Task: estimate the r2SCAN result for CaCu$_{2}$AlSi in Imm2.
Answer: stiffness coefficient c$_{44}$ 47.1 GPa, stiffness coefficient c$_{55}$ 52.7 GPa and stiffness coefficient c$_{66}$ 37.8 GPa

Task: estimate the r2SCAN+rVV10 result for Cs$_{2}$AgP in Cmcm.
Answer: stiffness coefficient c$_{44}$ 19.8 GPa, stiffness coefficient c$_{55}$ 5.4 GPa and stiffness coefficient c$_{66}$ 2.5 GPa

Q: What does r2SCAN give for ScCo$_{2}$GeC in Cmcm?
A: The stiffness coefficient c$_{44}$ is 54.7 GPa, the stiffness coefficient c$_{55}$ is 104 GPa and the stiffness coefficient c$_{66}$ is 65.8 GPa.

Q: What does r2SCAN+rVV10 give for α-(UO$_{2}$)$_{2}$(C$_{2}$O$_{4}$)(OH)$_{2}$·2H$_{2}$O?
A: The stiffness coefficient c$_{45}$ is -4.6 GPa, the stiffness coefficient c$_{46}$ is 3.4 GPa and the stiffness coefficient c$_{56}$ is 5.8 GPa.

Q: What does r2SCAN give for Ti5TaRu6 in Immm?
A: The stiffness coefficient c$_{11}$ is 390 GPa, the stiffness coefficient c$_{12}$ is 129 GPa, the stiffness coefficient c$_{13}$ is 194 GPa, the stiffness coefficient c$_{22}$ is 457 GPa, the stiffness coefficient c$_{23}$ is 129 GPa and the stiffness coefficient c$_{33}$ is 390 GPa.

Q: What does r2SCAN give for AgNiSe$_{3}$ in C2/m?
A: The stiffness coefficient c$_{44}$ is 17.8 GPa, the stiffness coefficient c$_{55}$ is 20.7 GPa, the stiffness coefficient c$_{66}$ is 25.7 GPa, the stiffness coefficient c$_{15}$ is 0.3 GPa, the stiffness coefficient c$_{25}$ is -3.9 GPa and the stiffness coefficient c$_{35}$ is -0.2 GPa.

Q: What does r2SCAN+rVV10 give for Tl$_{3}$AsS$_{4}$ in Pnma?
A: The stiffness coefficient c$_{11}$ is 34.1 GPa, the stiffness coefficient c$_{12}$ is 17.3 GPa, the stiffness coefficient c$_{13}$ is 15.5 GPa, the stiffness coefficient c$_{22}$ is 32.0 GPa, the stiffness coefficient c$_{23}$ is 17.0 GPa and the stiffness coefficient c$_{33}$ is 38.9 GPa.

Q: What does r2SCAN+U give for Ca$_{2}$CrAsO$_{6}$ in P2$_{1}$/m?
A: The stiffness coefficient c$_{46}$ is 0.0 GPa.